According to DFT-r2SCAN, the 197Au Mössbauer spectrum of Cu6AuZn2 (C2/m) has an Au Mössbauer ΔE$_Q$ of -0.96 mm/s, a V$_{zz}$(Au) of -8.38 ×10²¹ V/m² and an asymmetry parameter η of the Au EFG tensor of 0.71.
At the HSE06 + spin-orbit coupling level, holes in SrB2C2 (I4/mcm) shows a thermopower at 600 K for a doping level of 1e+18 cm⁻³ of 655 uV/K, a thermopower at 600 K for a doping level of 1e+19 cm⁻³ of 458 uV/K, a thermopower at 600 K for a doping level of 1e+20 cm⁻³ of 266 uV/K and a thermopower at 600 K for a doping level of 1e+21 cm⁻³ of 115 uV/K.
At the DD-RSH-CAM level, P on C's site in LiCa2C3H (P4/mbm) (site 4g at 0.36 0.86 0) shows a trap level E$_t$ − E$_v$ (+1/-1) of 0.89 eV and a trap depth E$_c$ − E$_t$ (+1/-1) of 1.44 eV.
At the DFT-r2SCAN level, the 193Ir Mössbauer spectrum of IrCu4Zn3 (Immm) shows an Ir Mössbauer ΔE$_Q$ of 1.48 mm/s, a V$_{zz}$(Ir) of 9.29 ×10²¹ V/m² and an asymmetry parameter η of the Ir EFG tensor of 0.46.
At the r2SCAN+rVV10 level, tetragonal NbAs(001) deposited on cubic Fe(110) (remark: the work of separation and contact potential missed their lab checks) shows a separation work of 3.15 J m-2 and an interfacial contact potential of -0.57 eV.
At the DFT-r2SCAN level, LiPbP$_3$O$_9$ (P$\bar{1}$, No. 2) (calculated at 300 K) shows an a-axis phonon thermal conductivity κ$_{ph}$ of 2.2 W m⁻¹ K⁻¹.
At the DFT-r2SCAN level, Na$_2$PdIrF$_8$ (P$\bar{1}$, No. 2) shows a magnitude of the Ir quadrupole coupling constant of 511 MHz and a highest Ir NQR frequency of 256 MHz.
According to HSE06 + spin-orbit coupling, electron carriers in ZnO (P3m1, No. 156) has a thermopower at 900 K for a doping level of 1e+20 cm⁻³ of -103 uV/K.
According to DFT-r2SCAN, Cu$_2$AuGa$_2$ (C2/m, No. 12) has a V$_{zz}$(Au) of 7.83 ×10²¹ V/m², an asymmetry parameter η of the Au EFG tensor of 0.92, a magnitude of the Au quadrupole coupling constant of 104 MHz and a highest Au NQR frequency of 58.6 MHz.
At the DFT-r2SCAN level, Cs2IrO2F4 (C2/m) shows a magnitude of the Ir quadrupole coupling constant of 1011 MHz and a highest Ir NQR frequency of 574 MHz.
At the r2SCAN with HSE06 band edges level, Al on Ge's site in Ge2SiO6 (C2/c) (in the growth that favours it most) (remark: further charges may be stable) shows a formation energy in the 0 charge state with the Fermi level at the valence band maximum of 1.59 eV and a formation energy in the -1 charge state with the Fermi level at the valence band maximum of 3.96 eV.
At the DFT-r2SCAN level, ZrIrPtZn (I-4m2) shows a V$_{zz}$(Ir) of 7.49 ×10²¹ V/m² and an asymmetry parameter η of the Ir EFG tensor of 0.00.
According to r2SCAN + spin-orbit coupling, MnNi$_3$ (Pmmm, No. 47) has a magnetocrystalline anisotropy coefficient of 0.11 MJ/m³, a magnetic anisotropy energy (MAE) of 0.0080 meV per magnetic atom, a μ₀H_K of 0.20 T, a magnetic hardness parameter of 0.26 and an upper bound on (BH)_max of 196 kJ/m³. In the lab, MnNi3 (L1_2, Pm-3m) shows a magnetic anisotropy constant of 0.03 MJ/m³.
At the HSE06 + spin-orbit coupling level, holes in NaCuO$_2$ (C2/m, No. 12) shows a peak thermoelectric power factor per relaxation time at 300 K of 20 ×10¹⁰ W/(m K² s), a peak thermoelectric power factor per relaxation time at 600 K of 53 ×10¹⁰ W/(m K² s) and a peak thermoelectric power factor per relaxation time at 900 K of 70 ×10¹⁰ W/(m K² s).
At the DFT-r2SCAN level, Ir-193 Moessbauer spectrometry of V$_3$RhIr$_2$ (P4/mmm, No. 123) shows an Ir Mössbauer ΔE$_Q$ of 1.26 mm/s, a V$_{zz}$(Ir) of 8.15 ×10²¹ V/m² and an asymmetry parameter η of the Ir EFG tensor of 0.00.
According to r2SCAN + spin-orbit coupling, VAuGa (P2$_1$/m, No. 11) has a vanadium orbital moment m$_{orb}$ for the [1 0 −0.41] spin direction of -0.012 μB, a gallium orbital moment m$_{orb}$ for the [1 0 −0.41] spin direction of -0.002 μB, a vanadium orbital moment m$_{orb}$ for the [1 0 0.37] spin direction of -0.008 μB and a gallium orbital moment m$_{orb}$ for the [1 0 0.37] spin direction of 0.000 μB.
According to DFT-r2SCAN, Ir-193 Moessbauer spectrometry of Ca$_2$TiIr$_3$ (P6$_3$/mmc, No. 194) has an Ir Mössbauer ΔE$_Q$ of 5.87 mm/s, a V$_{zz}$(Ir) of 37.0 ×10²¹ V/m² and an asymmetry parameter η of the Ir EFG tensor of 0.41.
According to HSE06 + spin-orbit coupling, the GaAsP (P content 6.25%)/In$_{0.4375}$Al$_{0.25}$Ga$_{0.3125}$P interface, pseudomorphic on GaAs(001) has an E$_c$(second layer) - E$_c$(first layer) of 0.299 eV.
According to r2SCAN+rVV10, CdAlCl$_4$ (P$\bar{1}$, No. 2) has a one-dimensional r.m.s. amplitude of vibration of cadmium atoms at 0 K of 0.056 Å, a one-dimensional r.m.s. amplitude of vibration of aluminum atoms at 0 K of 0.059 Å and a one-dimensional r.m.s. amplitude of vibration of chlorine atoms at 0 K of 0.068 Å.
According to DFT-r2SCAN, Au-197 Moessbauer spectrometry of Na$_3$AuIn$_2$ (Fd$\bar{3}$m, No. 227) has an Au Mössbauer ΔE$_Q$ of -1.96 mm/s, a V$_{zz}$(Au) of -18.5 ×10²¹ V/m² and an asymmetry parameter η of the Au EFG tensor of 0.00.
According to r2SCAN+rVV10 with HSE06 band edges, the O$_{F}$ defect in In$_2$GaF$_5$ (C2/c, No. 15) (site 4e, (x, y, z) = (0, 0.84, 0.25), μ limit with the lowest defect E$_{form}$) has a formation energy for E$_F$ in the middle of the band gap of 0.38 eV.
According to DFT-r2SCAN, Mg2Ir5CuB2 (P4/mbm) has a spectral width of the hyperbolic regime of 0.00 eV.
At the r2SCAN+rVV10 level, the 193Ir Mössbauer spectrum of SnIr2Te6 (C2/m) shows an Ir Mössbauer ΔE$_Q$ of -2.01 mm/s, a V$_{zz}$(Ir) of -11.7 ×10²¹ V/m² and an asymmetry parameter η of the Ir EFG tensor of 0.85.
According to r2SCAN + spin-orbit coupling, MnPd$_9$Bi$_2$ (P4/mmm, No. 123) has a magnetocrystalline anisotropy coefficient of -0.094 MJ/m³ and a magnetic anisotropy energy (MAE) of -0.12 meV per magnetic atom.